According to PBEsol, ClI3N4U4 (I4mm) (remark: doubtful: the cell and its end members may not have kept one structure) has a mixing energy relative to UNCl and UNI in the P4/nmm structure of 6.232 meV/atom.